reaction Al(CH3)(Cp)* → Al(Cp)* + CH3* on Al/Ir-terminated IrAl(110) by harmonic transition-state theory on rev-vdW-DF2 (remark: this method missed its lab check on barriers; an adsorbate's ring lies on the surface, and has nearly left its metal) → log10(kf/s⁻¹) at 200 °C -3.3, log10(kf/s⁻¹) at 300 °C -0.5, log10(kf/s⁻¹) at 400 °C 1.5
wurtzite GaN, palladium on the gallium site, charge 0, spin 3/2, about C3v symmetry, nucleus: N with 4 Ga at 1.94 to 1.95 Å, 4.92 Å from the atom with the most spin, mean of 6 alike by hybrid DFT (HSE06) → isotropic ¹⁴N hfcc 1.05 MHz, dipolar hyperfine coupling T of ¹⁴N (A∥ = A_iso + 2T) 0.32 MHz, ¹⁴N nuclear quadrupole coupling constant -0.10 MHz, quadrupole asymmetry parameter 0.51, N↑ − N↓ in the atom's Voronoi cell 0.016 electrons, integrated s spin density inside the atomic PAW sphere 0.001 electrons
interstitial C at the Σ11 (113)[1-10] symmetric tilt grain boundary in fluorite CoSi2, 1.07 at/nm² of solute by DFT (r2SCAN) (remark: not checked against measurements) → ΔE_seg, most stable site, referenced to the like site in bulk CoSi2 (negative for binding) -0.83 eV
β-Ga2O3 (C2/m), magnesium on the gallium site neighboring a vacant gallium site, Ga sites: CN = 4 to O, d_avg = 1.84 Å, and CN = 6 to O, d_avg = 2.00 Å, M = 2 μB (q = -2), 1 μB (q = -3), metastable at q = -2 by DD-r²SCAN (remark: the pair isn't bound at some charges; an unsure charge correction; its two charges lie on unlike sites; such values missed their lab check) → E_rel (q = -2, from the q = -3 geometry) 1.33 eV, Huang–Rhys factor in charge state -2, starting from the geometry of charge state -3 34, effective phonon energy ħΩ in charge state -2, along the -2/-3 configuration coordinate 34 meV, E_rel (q = -3, from the q = -2 geometry) 1.60 eV, Huang–Rhys factor in charge state -3, starting from the geometry of charge state -2 40, effective phonon energy ħΩ in charge state -3, along the -2/-3 configuration coordinate 36 meV